DFT results

compound & theory & remark & grain boundary energy [J/m²] \\
\hline
asymmetric 46.8° grain boundary (1 -12 8)/(14 -3 2) (Σ19) in bcc Mo & r2SCAN & not checked against measurements & 2.3 \\
Sigma-3 (111)[1-10] symmetric tilt grain boundary in face-centred cubic Ir & RPBE & the same calculation in r2SCAN missed its lab check; sensitive to the k-points & 0.194 \\
Σ53 (950)[001] symmetric tilt grain boundary in bcc W & RPBE & the same calculation in r2SCAN missed its lab check & 2.588 \\